First-principles data

## monoclinic Hf$_{4}$Ta$_{2}$Al$_{3}$C$_{3}$ (space group C2/c, #15), V$_\text{C}^{0}$ defect (site 1 of 2), supercell of 24 atoms
HSE12 results
DOS within ~0.4 eV of E$_{F}$: 0.312 states/eV per atom

## orthorhombic ScCuAlSn (space group Pmmm, #47)
r2SCAN meta-GGA results
DOS within ~0.4 eV of E$_{F}$: 0.337 states/eV per atom